Calculated properties

With r2SCAN+rVV10, we obtain for Sc₃Hf₃MnTeSe (No. 174) (remark: doubtful) an orbital moment m_orb of the most strongly magnetic element of -0.037 μB and a mixing enthalpy with respect to P6̄2m Sc₃Hf₃MnTe₂ and P6̄2m Sc₃Hf₃MnSe₂ of -8.339 meV/atom.

With r2SCAN+D3(BJ)-ATM, we obtain for neutral Cu at an interstitial site in NbCl₃Br (No. 12) (30-atom cell) a net magnetic moment of the simulation cell (spin only) of 1 μB and a largest single-site spin moment (m_max) of 0.332 μB.